Simulation summary

We ran SevenNet-0 (machine-learned potential) on Bi substituting for Au in Ba2AuS3 (C2/m) (1 in 5) and found that its substitution energy is -0.13 eV.

We ran r²SCAN+rVV10 on W substituting for Ga in D019 Mn3Ga (P63/mmc) (1 in 6) (remark: not the ground state; doubtful) and found that its substitution energy is 1.39 eV.

We ran AM05 on In substituting for Al (next to 8 Al and 4 Nb) in Ti2NbAl5 (I4/mmm) (1 in 25) (remark: doubtful: it includes the strain energy of another functional's geometry) and found that its substitution energy is 0.85 eV.

When Ta substituting for Ca in CaMgLa2 (P4/mmm) (1 in 8) is calculated with DFT-PBEsol, the substitution energy is 2.05 eV.

We ran optPBE-vdW on a Pd_Ni center in Ni1 Rh1 Sc1 Zn1 (F-43m) (1 in 8) and found that its substitution energy is -0.70 eV.

We ran BEEF-vdW on Br substituting for O (site 2 of 2) in La3BiO6 (R-3) (1 in 24) (remark: doubtful: it includes the strain energy of another functional's geometry) and found that its substitution energy is 2.93 eV.

When a P_S center in Al2 Ba1 S2 Se2 (Cccm) (1 in 8) is calculated with PBEsol+D3 (remark: doubtful: it includes the strain energy of another functional's geometry), the substitution energy is 3.14 eV.

When a Zn_Na center (site 1 of 2) in weberite-type Na2Te2O7 (1 in 8) is calculated with MACE-MPA-0+D3(BJ) (machine-learned potential), the substitution energy is 0.85 eV.

When vanadium substituting for Zr in AlB2-type ZrB2 (1 in 8) is calculated with DFT-PBEsol, the substitution energy is 1.71 eV.

When Zr substituting for Sn in Sn2TiO4 (P42/mbc) (1 in 8) is calculated with DFT (LDA) (remark: doubtful: it includes the strain energy of another functional's geometry), the substitution energy is -1.70 eV.

When Pb substituting for Sb in CuSbSnS4 (Imma) (1 in 4) is calculated with PET-MAD-S 1.6 (machine-learned potential), the substitution energy is -0.35 eV.

We ran DFT-r2SCAN on La substituting for Sr (next to 3 Mg and 9 Sr) in Sr5Mg (R32) (1 in 20) and found that its substitution energy is 0.44 eV.

We ran DFT-r2SCAN on a Ge_N center in C1 Mn1 N2 (R-3m) (1 in 16) and found that its substitution energy is 4.86 eV.

When Ga substituting for Ti in ZrTi2N4 (Cmcm) (1 in 12) is calculated with DFT-HSE06, the substitution energy is 5.36 eV.

We ran DFT-PBEsol on a Re_In center in 3R-CuInO2 (1 in 7) and found that its substitution energy is 2.51 eV.

We ran MACE-MPA-0 (machine-learned potential) on a Pb_Sb center in Al2 Sb1 Zr5 (Fmmm) (1 in 4) and found that its substitution energy is 1.37 eV.

We ran optB86b-vdW on a Mo_Ti center (site 2 of 3) in Al2 C2 Ti3 W1 (P3m1) (1 in 12) (remark: doubtful: it includes the strain energy of another functional's geometry) and found that its substitution energy is 0.84 eV.

When a Rh_Li center in ferroelectric LiTaO3 (1 in 8) is calculated with DFT (LDA) (remark: doubtful: it includes the strain energy of another functional's geometry), the substitution energy is 5.75 eV.

We ran DFT-r2SCAN on a Cl_F center (site 2 of 3) in F6 Na3 Ni1 (P21/c) (1 in 24) and found that its substitution energy is 2.29 eV.

When a Cd_Si center in wurtzite-stannite MgCu2SiSe4 (1 in 4) is calculated with WC (remark: doubtful: it includes the strain energy of another functional's geometry), the substitution energy is 1.09 eV.

We ran MACE-MPA-0 (machine-learned potential) on Si substituting for Sb (site 1 of 3) in In2Ga3AlSb6 (P-4m2) (1 in 12) and found that its substitution energy is 0.85 eV.

We ran r²SCAN+SOC on a Ge_As center in As1 Ga1 (P42/mnm) (1 in 16) (remark: doubtful: it includes the strain energy of another functional's geometry) and found that its substitution energy is 1.42 eV.

We ran DFT-HSE06 on an As_Pt center in fluorite-type PtIn2 (1 in 8) and found that its substitution energy is 1.12 eV.

When a Ge_Sb center (site 3 of 3) in ordered In0.2Ga0.8As0.4Sb0.6 (R3m) (1 in 9) is calculated with DFT (LDA) (remark: doubtful: it includes the strain energy of another functional's geometry), the substitution energy is 0.55 eV.